Calculated properties

We ran DFT-PBE on the (010) surface of SrCaPt2Cd (Imm2) (5.8 Å film) and found that its work function is 3.4 eV.
We ran DFT-PBEsol on L12 In3Y (remark: doubtful) and found that its density of states within about 0.4 eV of the Fermi level is 0.383 states/eV per atom.
When Mo2WFe3Ge2 (Pmm2) is calculated with DFT-PBEsol (remark: doubtful: it includes the strain energy of another functional's geometry), the energy of mixing from Mo3Fe3Ge2 and W3Fe3Ge2 in the Pmmm structure is 12.07 meV/atom.
When the alpha-zirconium monosilicide(100) surface (10.4 Å film) is calculated with DFT (LDA), the work function is 3.0 eV.
When the B2 TiRu(110) surface (Pm-3m, no. 221) (10.9 Å film) is calculated with PBE+SOC, the calculated band gap is 0.0 eV. As measured, bulk TiRu (B2, Pm-3m) has a band gap of 0 eV (a metal, no gap).
When the (11-20) surface of Ga3AlAs4 (P3m1) (8.0 Å film) is calculated with DFT-PBEsol, the surface energy is 0.6 J/m².
When a Sn atom occupying a Hf lattice site (site 2 of 2) in TiZr2Hf2N5 (R3m, no. 160) (1 in 8) is calculated with DFT-PBEsol, the density of states within about 0.4 eV of the Fermi level is 0.340 states/eV per atom.
We ran PBE+D3(BJ) on a sheet of MoWS2Te2 (Pm, no. 6) (1 layer) and found that its mean distance to the nearest neighbour is 2.525 Å, its height between the outermost atoms is 3.849 Å, its lattice constant a is 3.278 Å and its lattice constant b is 5.922 Å.
When the beta-elemental tin(110) surface (I4_1/amd, no. 141) (10.3 Å film) is calculated with DFT-PBEsol, the mean distance to the nearest neighbour is 2.955 Å, the distance between the film's outermost nuclei is 8.050 Å and the shortest distance between two atoms is 2.936 Å.
When ZrHfS4 (P2/m, no. 10) is calculated with MACE-MPA-0+D3(BJ) (machine-learned potential), the energy of formation is -1.7 eV per atom.
When a (110) film of BP (about 10 Å thick, with Sb for the outermost P) is calculated with vdW-DF-cx, the density of states within about 0.2 eV of the Fermi level is 0.167 states/eV per atom.
We ran PET-OMat-S (machine-learned potential) on the (110) surface of FePt2Ni (Pmmm) (4.3 Å film) and found that its surface energy is 1.7 J/m².
We ran r2SCAN+D3(BJ) on In2SeS (R3m, no. 160) and found that its mean electron mass is 0.15 electron masses.
We ran PBE+D3(BJ) on CuTa2S4 (P3m1, no. 156) and found that its lattice constant a is 3.328 Å and its lattice constant c is 12.53 Å.
When a sheet of Pb3SiC2 is calculated with DFT-PBEsol, the density of states within about 0.4 eV of the Fermi level is 0.315 states/eV per atom.
We ran DFT (LDA) on the Si2CGe(11-20) surface (P3m1, no. 156) (6.8 Å film) (remark: doubtful: the gap is so narrow that the bands may be crossed or inverted) and found that its calculated smallest direct gap is 0.515 eV.